First-principles data

formula & symmetry & theory & result \\
\hline
AuI2Br & P-1 & r2SCAN+rVV10 & calculated density 6.31 g/cc; E_hull (compound itself excluded from the hull) 8 meV atom⁻¹; energy of cohesion 2.10 eV/atom \\
Sr2FeRuO6 & I4/m & DFT (PBE) & calculated density 5.78 g/cc; E_hull (compound itself excluded from the hull) -8 meV atom⁻¹; energy of cohesion 5.26 eV/atom \\
triclinic sodium aluminum chromium oxide (Na5Al3Cr2O10) & P-1 & r2SCAN+U & calculated density 3.93 g/cc; E_hull (compound itself excluded from the hull) 19 meV atom⁻¹ \\
cubic Li4CoCl6F & F-43m & DFT (r2SCAN) & calculated density 2.17 g/cc; E_hull (compound itself excluded from the hull) 71 meV atom⁻¹; energy of cohesion 3.43 eV/atom \\
monoclinic manganese ruthenium oxide (MnRuO4) & P2/c & r2SCAN+U & calculated density 6.14 g/cc; electronic DOS g(E_F) 0.24 per eV per atom \\
Cs4CrP2Cl2 & C2/m & r2SCAN+rVV10 & calculated density 3.64 g/cc; E_hull (compound itself excluded from the hull) 71 meV atom⁻¹; energy of cohesion 3.11 eV/atom; electronic DOS g(E_F) 0.24 per eV per atom \\
Rb2CoFeO4 & Pc & r2SCAN+U & calculated density 4.31 g/cc; E_hull (compound itself excluded from the hull) 5 meV atom⁻¹ \\
LuMnRh2 & Fm-3m & DFT (r2SCAN) & calculated density 11.13 g/cc; E_hull (compound itself excluded from the hull) -6 meV atom⁻¹; energy of cohesion 5.34 eV/atom; electronic DOS g(E_F) 0.50 per eV per atom \\